First-principles data

| crystal | symmetry | case | theory | calculated width of the largest electronic gap close to E$_{F}$ [eV] | calculated energy gap between occupied and unoccupied states [eV] |
|---|---|---|---|---|---|
| CrNa$_{3}$H$_{6}$ | R$\bar{3}$, rhombohedral | Zn$_{Cr}$, 1-in-7 replacement | DFT (r2SCAN) | 1.643 | 0.497 |
| LaBaNO | R3m, rhombohedral | Hf$_{La}$, 1-in-7 replacement | hybrid DFT (HSE06) | 1.686 | 0.000 |
| Al$_{3}$Ga$_{4}$P$_{7}$ | Imm2, orthorhombic | P$_{Al}^{0}$ (site 1 of 2), 28-atom supercell | DFT (r2SCAN) | 0.849 | 0.122 |
| MgP$_{2}$H$_{10}$O$_{10}$ | P$\bar{1}$, triclinic | N$_{P}$, 1-in-4 replacement | ωB97X | 11.77 | 11.77 |